Calculated properties

hafnon (HfSiO4)
functional: r2SCANh
magnetic moment: 0.0 μ_B/atom

D019 Ti3Ga (P63/mmc, No. 194)
functional: r2SCAN
magnetic moment: 0.0 μ_B/atom

BaSrLuBiO6 (P21, No. 4)
functional: HSE06
magnetic moment: 0.0 μ_B/atom

BaLaCu10 (Pmmm, No. 47)
functional: PBEsol
magnetic moment: 0.0 μ_B/atom

La2InTe (P4/mmm, No. 123)
functional: r2SCAN+rVV10
magnetic moment: 0.0 μ_B/atom

TmGaO3 (P63cm)
functional: r2SCAN
remark: 4f moments left out
magnetic moment: 0.0 μ_B/atom

alpha-Si3N4
functional: r2SCAN
magnetic moment: 0.0 μ_B/atom

In3Te2 (P-3m1, No. 164)
functional: r2SCAN
magnetic moment: 0.0 μ_B/atom

Zn2Si2SbAs3 (C2, No. 5)
functional: r2SCAN
magnetic moment: 0.0 μ_B/atom

Sc4Zn (I4/mmm)
functional: r2SCAN
remark: the magnetic order is undecided
magnetic moment: 0.5 μ_B/atom

CdZn2Te3 (Cc, No. 9)
functional: r2SCAN
magnetic moment: 0.0 μ_B/atom

Hf6CoSb2 (P-62m, No. 189)
functional: r2SCAN
magnetic moment: 0.0 μ_B/atom

La2SnTe (C2/c, No. 15)
functional: r2SCAN+rVV10
magnetic moment: 0.0 μ_B/atom

PbTi2SnO6 (P4/mmm, No. 123)
functional: r2SCAN
magnetic moment: 0.0 μ_B/atom

BiSbSeBr (R-3m, No. 166)
functional: r2SCAN
magnetic moment: 0.0 μ_B/atom

Ca3Pd2Zn9 (Immm, No. 71)
functional: r2SCAN
magnetic moment: 0.0 μ_B/atom